First-principles data

Within DFT-HSE06, Mo$_{Al}$ in aluminum nitride (charge -1, spin 2, about C1 symmetry, nucleus: Al with 4 N at 1.82 to 1.90 Å, 3.19 Å from the atom with the most spin) (remark: the isotropic part lacks core polarization) is found to have a smallest-magnitude principal value of the ²⁷Al hyperfine tensor of 5.98 MHz, a ²⁷Al principal hyperfine constant A$_{ii}$ (middle in magnitude) of 7.04 MHz and a largest-magnitude principal component of A(²⁷Al) of 7.85 MHz.